YVO4 [I41/amd]; r2SCAN meta-GGA; mean lattice thermal conductivity with one isotope of each element at 600 K by the Boltzmann equation in r2SCAN 4.61 W/(m K); share of the heat-carrying phonons' scattering that is by four-phonon collisions at 600 K by the Boltzmann equation in r2SCAN 15 %